| formula | system | theory | remark | doping-induced shift of the vacuum level at the positive polar face relative to that at the negative polar face [eV] |
|---|---|---|---|---|
| a free-standing (001) film of 6 cation layers cut from polar orthorhombic (Pca21) HfO2 | polar axis c, 1×2 cell, with 2 × (OH⁻ added on the positive face and H⁺ added on the negative face), doped with 2 In for Hf and 1 O vacancy per 52 Å² cell, dopants in the outermost cation layer at the polarization's negative face | r2SCAN+rVV10 | not checked against measurements; sensitive to the arrangement of H | -0.08 |
| a free-standing (001) film of 6 cation layers cut from polar orthorhombic (Pca21) HfO2 | polar axis c, 1×2 cell, with 2 × (OH⁻ added on the positive face and H⁺ added on the negative face), doped with 1 Ce for Hf per 52 Å² cell, dopants in the middle layers | LDA on r2SCAN+rVV10 geometries | not checked against measurements; includes a lasting rearrangement of the host; sensitive to the arrangement of H; its sign can depend on which middle layer the dopants took | 0.19 |